[r²SCAN+rVV10] ferroelectric Pca2_1 Hf0.5Zr0.5O2(001) film sandwiched between W(110) electrodes under short-circuit conditions, 8 cation planes thick, ordered alloy, bcc W strained to fit the film, abrupt single-domain model, polarization counted from cubic fluorite, polarized from bottom to top, with one added H atom in the bottom electrode, one per 79 Å², neutral cell, planes counted from the interface that the polarization points away from (remark: not checked against measurements): shift of the local bands in cation layer 1 caused by the defect, measured from the Fermi energy = -0.02 eV, shift of the local bands in cation layer 2 caused by the defect, measured from the Fermi energy = -0.01 eV, shift of the local bands in cation layer 3 caused by the defect, measured from the Fermi energy = -0.01 eV, shift of the local bands in cation layer 4 caused by the defect, measured from the Fermi energy = -0.01 eV, shift of the local bands in cation layer 5 caused by the defect, measured from the Fermi energy = 0.00 eV, shift of the local bands in cation layer 6 caused by the defect, measured from the Fermi energy = 0.00 eV
[r²SCAN on HSE06 geometries] wurtzite GaN, Cd_Ga-Ga_i, charge +1, spin 1/2, about Cs symmetry, nucleus: N with 4 Ga at 1.94 to 1.95 Å, 5.01 Å from the atom with the most spin, mean of 2 alike (remark: this charge is never the stable one): quadrupolar coupling constant CQ for nitrogen-14 = 0.22 MHz, site spin magnetisation (Voronoi-cell integration) = 0.010 electrons
[DFT (r2SCAN)] amorphous 1:3:6 indium-gallium-zinc oxide, O atom (bonded to 1 In, 1 Ga and 2 Zn; 2.79 Å from the defect) at interstitial H (charge -1; as H on metal; nearest metals In at 1.8 Å, Zn at 1.9 Å, Zn at 2.5 Å, Zn at 3.0 Å and Zn at 3.0 Å) (remark: such values missed their lab check; a learned potential made the glass; usually not the lowest form at this charge): NQCC C_Q for ¹⁷O = 3.37 MHz, EFG asymmetry parameter η = 0.51
[ωB97M-V//ωB97X-D3(BJ)] gas-phase dissociative electron attachment e⁻ + TaO(OH)(OtBu)2 → Ta(OH)(OtBu)2 + O⁻ (remark: not checked against measurements): thermochemical threshold Eth(0 K) = 6.38 eV